First-principles data

SnAsS$_{3}$ (C2/m) by rev-vdW-DF2 => direction-averaged hole mass m$_{h}$ (harmonic mean) 0.640 m₀, median optical transition energy 3.512 eV